Y$_{3}$Au$_{4}$Ge$_{2}$ [C2/m] by DFT (r2SCAN) → interband part of Im ε(ω) at a photon energy of 0.5 eV 31, interband part of Im ε(ω) at a photon energy of 0.75 eV 35, interband part of Im ε(ω) at a photon energy of 1 eV 49, interband part of Im ε(ω) at a photon energy of 1.25 eV 36, interband part of Im ε(ω) at a photon energy of 1.5 eV 27, interband part of Im ε(ω) at a photon energy of 2 eV 17
Pd$_{3}$CuS [P2$_{1}$] by DFT (r2SCAN) → real part ε$_{1}$ of the complex permittivity for 633 nm light -6.3, imaginary dielectric function ε$_{2}$(633 nm) 22